First-principles data

compound & symmetry & functional & band centre from the Fermi level (filled shells, Nd 5d) [eV] \\
\hline
neodymium manganese silicide (NdMnSi) & P4/nmm, no. 129 & DFT (r2SCAN) & -1.91 \\